Simulation summary

| Formula | Space group | Case | Functional | Electronic density of states near the Fermi level (within about 0.4 eV) [states/eV per atom] |
|---|---|---|---|---|
| HfZr2In | P4/mmm | - | vdW-DF-cx | 0.916 |
| hexagonal AlCu$_{6}$Mg | P$\bar{6}$m2 | neutral $\mathrm{Va_{Cu}}$ (site 2 of 2), 24 atoms per supercell | PBEsol | 0.281 |
| tetragonal Al$_{2}$Zn$_{4}$Ca | I4/mmm | - | optB86b-vdW | 0.392 |
| orthorhombic Al$_{8}$Cu$_{3}$Ag$_{2}$ | Cmmm | - | OFR2 | 0.250 |